Crystal, Symmetry, System, Functional, Result
Cr4InGeN2, P-6m2, -, DFT-r2SCAN, shortest Cr–N distance 1.97 Å; shortest Cr–Ge distance 2.62 Å; shortest Cr–In distance 2.94 Å
Sc5Ni2Ru, I4/mcm, 99Ru Mössbauer spectrum, DFT-r2SCAN, isomeric shift of ruthenium referred to Ru metal 0.28 mm/s; signed quadrupole coupling constant (QCC) of Ru -0.67 mm/s; electric field gradient V_zz at Ru -8.67 ×10²¹ V/m²; η of the EFG at Ru 0.00